First-principles data

r2SCAN meta-GGA gives B substituting for Ga at the Sb core of a 30° Shockley partial in GaSb (F-43m, cubic) (Burgers vector 1/6⟨112⟩, line along ⟨110⟩, glide plane (111), core structure: glide set, with its core atoms paired along the line, one defect per 17.3 Å of line) a d_NN(B) at the dislocation core, q = 0 of 2.32 Å, a Loewdin partial charge of the boron atom at the dislocation core, for overall defect charge 0 of -0.63 e, a distance from the dislocation core center to the most stable site, q = 0 of 7.4 Å and an excess Voronoi volume, in the undecorated dislocation core, of the lowest-energy site for defect charge 0 of -2.6 %.